Calculated properties

Calculations on Hf3Ti2In (Cmmm) with r2SCAN+D3(BJ) yield a density of states within about 0.2 eV of the Fermi level of 1.102 states/eV per atom.

With BLYP, we obtain for Ru3Si (Fm-3m) (on the lattice of Fe3Si) a density of states within about 0.2 eV of the Fermi level of 1.389 states/eV per atom and a mean Fermi velocity of 2.445 10⁵ m/s.

Calculations on Ti5NbRh2 (P-4m2, #115) with LDA yield a density of states within about 0.2 eV of the Fermi level of 1.335 states/eV per atom.

Calculations on WMoRu2 (I4/mmm, #139) with vdW-DF-cx yield a density of states within about 0.2 eV of the Fermi level of 1.024 states/eV per atom and a mean Fermi velocity of 5.643 10⁵ m/s.

With SCAN, we obtain for BaAgO2 (Cmmm, #65) a density of states within about 0.2 eV of the Fermi level of 0.433 states/eV per atom.

Calculations on LuAu5 (F-43m, #216) with PBEsol+SOC yield a density of states within about 0.2 eV of the Fermi level of 0.482 states/eV per atom.

With LDA, we obtain for TiCoSb (P4/nmm) a density of states within about 0.2 eV of the Fermi level of 0.542 states/eV per atom.

With r2SCAN+SOC, we obtain for Zr5Si (Cmmm, #65) (in the unit cell of Ta5Si) a density of states within about 0.2 eV of the Fermi level of 1.108 states/eV per atom.

With r2SCAN, we obtain for In4AlN2As3 (R3m, #160) (in the unit cell of Ga4AlN2As3) a density of states within about 0.2 eV of the Fermi level of 0.093 states/eV per atom.

Calculations on HfAu5Al4 (P4/mmm, #123) with HSE06 yield a density of states within about 0.2 eV of the Fermi level of 0.338 states/eV per atom.

Calculations on ZrNbAlC (P63mc) with HISS yield a density of states within about 0.2 eV of the Fermi level of 0.267 states/eV per atom.

With r2SCAN, we obtain for PdAgN2 (P63/mmc) a density of states within about 0.2 eV of the Fermi level of 0.831 states/eV per atom.